DFT results

r²SCAN predicts that a neutral vacancy on the K sublattice (9-fold site) in As4K7Ta [Pmn2_1] (supercell size: 24 atoms) has a net magnetic moment of the simulation cell (spin only) of 1 Bohr magnetons and a largest local magnetic moment (spin contribution) of 0.181 Bohr magnetons.
PBEsol predicts that Li replacing Ga in Al5Fe4Ga [P4/mmm] (1-in-4 replacement) (remark: doubtful) has a net magnetic moment of the simulation cell (spin only) of 6.574 Bohr magnetons.